DFT results

Crystal; Symmetry; Case; measured; Functional; Result
Ra3CaN2F2; Cm; -; -; r2SCAN meta-GGA; ΔHf -1.84 eV atom⁻¹
benitoite-type BaSi4O9; -; -; -; r²SCAN+rVV10; V/N 12.2 Å³/atom
AgSbTe; Pnma, orthorhombic; -; -; HSE06 hybrid DFT; theoretical minimum direct band gap 0.15 eV
ordered Hg0.2Cd0.8S; R3m, rhombohedral; -; Hg0.2Cd0.8S (phase not stated): density 5.492 g/cm³ (orthorhombic, X-ray density from lattice parameters); r²SCAN+rVV10; "calculated density 5.35 g/cm3; formation energy ΔEcp relative to the most competing phases 12 meV atom⁻¹; cohesive energy (E_coh) 2.81 eV atom⁻¹"
ordered Hf0.5Ti0.5C; I4_1/amd, tetragonal; -; -; r2SCAN meta-GGA; "rigidity modulus 186 GPa; elastic modulus 447 GPa"
Au5Tl; P6/mmm; (11-21) surface; -; r2SCAN meta-GGA; surface energy per unit area 0.71 J/m^2
Zr3Pd4Sb4; I-42m, tetragonal; -; -; r2SCAN meta-GGA; theoretical minimum direct band gap 1.15 eV
MnUO4; Imma, orthorhombic; -; -; r²SCAN+U; "rigidity modulus 53 GPa; elastic modulus 134 GPa"
Fe3Co; P4/mmm, tetragonal; -; -; r²SCAN+DMFT at 600 K with a fixed double counting, paramagnetic; "theoretical paramagnetic-phase band gap from dynamical mean-field theory 0.0 eV; largest instantaneous local magnetic moment along one axis from DMFT 2.49 Bohr magnetons; DMFT long-time local moment along one axis in the paramagnetic state, maximum over sites 2.08 Bohr magnetons"
AgGaTe2; I-42d, tetragonal; -; -; HSE06+D3; magnetic moment per atom 0.00 μB/atom
Nb4V2Si5(211) slab; Ibam, orthorhombic; -; -; r2SCAN meta-GGA; surface energy per unit area 2.42 J/m^2
ordered Mg0.8Hg0.2S(11-23) slab; R3m, rhombohedral; -; -; r2SCAN meta-GGA; surface energy per unit area 0.67 J/m^2